Computed values

| Compound | Symmetry | Functional | Theoretical TASK band gap indirectness (E_dir − Eg) [eV] |
|---|---|---|---|
| orthorhombic Al1 Na3 P2 | Ibam | TASK | 0.27 |